First-principles data

HgBe4TeSe3 (R3m); HSE06; calculated min. direct gap: 2.08 eV
GeSeS (I-42d); PBEsol; E_f: -0.26 eV per atom
SrYTiN3 (C2/c); r²SCAN; net magnetic moment μ: 0.00 μ_B/atom
half-Heusler LuPdSb (F-43m, no. 216), temperature: 300, bands: hse06, carriers: holes, doping: 19; strained cells' levels (r2SCAN, without spin-orbit coupling); hole deformation potential Ξ_h: 1.9 eV